DFT results

[PBEsol + Landauer transport] Cl on the Al site at the Σ5 (210)[001] symmetric tilt grain boundary of L1_2 Al3Sc, 2.68 solute atoms/nm² (remark: the same calculation in r2SCAN missed its lab check on pure metals' clean boundaries; the solute changed the boundary's structure): specific resistance added to the clean boundary's = 0.52 fΩ m², specific resistance = 2.00 fΩ m², mean electron reflection probability = 53.7 %, Landauer conductance per area = 0.2679 ×10¹⁵ S/m²
[PBEsol + Landauer transport] B-doped Σ9 (221)[1-10] symmetric tilt grain boundary in fcc Rh, interstitial segregant, 4.62 atoms/nm² of boundary (remark: the same calculation in r2SCAN missed its lab check on pure metals' clean boundaries; may not be converged): specific resistance added to the clean boundary's = 0.066 fΩ m², specific resistance = 0.473 fΩ m², mean electron reflection probability = 51.5 %, Landauer conductance per area = 1.088 ×10¹⁵ S/m²
[LAK + Landauer transport] bcc Mo Σ5 (310)[001] symmetrical tilt grain boundary containing B, interstitial segregant, 6.37 atoms/nm² of boundary (remark: the same calculation in r2SCAN missed its lab check on pure metals' clean boundaries; the solute changed the boundary's structure): specific resistance added to the clean boundary's = 0.92 fΩ m², specific resistance = 1.62 fΩ m², mean electron reflection probability = 65.8 %, Landauer conductance per area = 0.4053 ×10¹⁵ S/m²
[r2SCAN + Landauer transport] Ta-doped (10-12)[1-210] symmetric tilt grain boundary in hcp Ru, substitutional (Ru replaced), solute loading 2.92 atoms per nm² (remark: this method missed its lab check on pure metals' clean boundaries; may not be converged): specific resistance added to the clean boundary's = -0.005 fΩ m², specific resistance = 0.539 fΩ m², mean electron reflection probability = 48.4 %, Landauer conductance per area = 0.8974 ×10¹⁵ S/m²
[PBEsol + Landauer transport] Mo substituting for Ti at the (011) twin boundary in C54 TiSi2, 0.88 solute atoms per nm², with a the shortest axis and c the longest (remark: the same calculation in r2SCAN missed its lab check on pure metals' clean boundaries; the solute hardly binds there; the solute's site lies off the boundary plane; may not be converged): specific resistance added to the clean boundary's = 0.153 fΩ m², specific resistance = 0.937 fΩ m², mean electron reflection probability = 36.4 %, Landauer conductance per area = 0.3888 ×10¹⁵ S/m²
[PBEsol + Landauer transport] S substituting for Co at the Σ5 (310)[001] symmetric tilt grain boundary in fluorite CoSi2, 1.12 solute atoms/nm² (remark: the same calculation in r2SCAN missed its lab check on pure metals' clean boundaries; a lower structure may exist; a lower, rearranged form isn't counted; may not be converged): specific resistance added to the clean boundary's = -0.12 fΩ m², specific resistance = 2.10 fΩ m², mean electron reflection probability = 63.0 %, Landauer conductance per area = 0.2994 ×10¹⁵ S/m²
[PBEsol with spin–orbit coupling + Landauer transport] H segregated to the Σ11 (113)[1-10] symmetric tilt GB in face-centred cubic Ir, interstitial segregant, 2.72 atoms/nm² of boundary (remark: the same calculation in r2SCAN missed its lab check on pure metals' clean boundaries; may not be converged): specific resistance added to the clean boundary's = 0.008 fΩ m², specific resistance = 0.336 fΩ m², mean electron reflection probability = 39.4 %, Landauer conductance per area = 1.173 ×10¹⁵ S/m²
[r2SCAN + Landauer transport] P-decorated Σ9 [1-10] (221) symmetrical tilt GB in CsCl-type NiAl (P on Ni sites), 1.35 solute atoms/nm² (remark: this method missed its lab check on pure metals' clean boundaries; a lower structure may exist; may not be converged): specific resistance added to the clean boundary's = -0.030 fΩ m², specific resistance = 1.09 fΩ m², mean electron reflection probability = 53.5 %, Landauer conductance per area = 0.4929 ×10¹⁵ S/m²
[r2SCAN + Landauer transport] Ru-decorated Σ9 [1-10] (221) symmetrical tilt GB in CsCl-type RuAl (Ru on Al sites), 1.25 solute atoms/nm² (remark: this method missed its lab check on pure metals' clean boundaries; may not be converged): specific resistance added to the clean boundary's = 0.341 fΩ m², specific resistance = 1.19 fΩ m², mean electron reflection probability = 62.1 %, Landauer conductance per area = 0.5217 ×10¹⁵ S/m²
[PBEsol + Landauer transport] scandium impurity at the Σ5 (310)[001] symmetric tilt boundary in fcc copper, substitutional (Cu replaced), solute loading 2.47 atoms per nm² (remark: the same calculation in r2SCAN missed its lab check on pure metals' clean boundaries; may not be converged): specific resistance added to the clean boundary's = 0.156 fΩ m², specific resistance = 0.307 fΩ m², mean electron reflection probability = 26.1 %, Landauer conductance per area = 0.8483 ×10¹⁵ S/m²
[r2SCAN + Landauer transport] cobalt at the symmetric [-111] tilt boundary Σ7 (321) of bcc tungsten, substitutional (W replaced), solute loading 2.66 atoms per nm² (remark: this method missed its lab check on pure metals' clean boundaries; the functionals differ widely on the added resistance; what a magnetic solute adds depends strongly on the functional; the functionals differ on the solute's moment; may not be converged): specific resistance added to the clean boundary's = 0.060 fΩ m², specific resistance = 1.23 fΩ m², mean electron reflection probability = 50.5 %, Landauer conductance per area = 0.4104 ×10¹⁵ S/m²
[r2SCAN + Landauer transport] Zn_Al substitution at the (101)[010] STGB in θ-CuAl2, 1.08 solute atoms/nm² (remark: this method missed its lab check on pure metals' clean boundaries; a lower structure of the clean boundary exists; may not be converged): specific resistance added to the clean boundary's = -0.015 fΩ m², specific resistance = 0.654 fΩ m², mean electron reflection probability = 39.0 %, Landauer conductance per area = 0.5960 ×10¹⁵ S/m²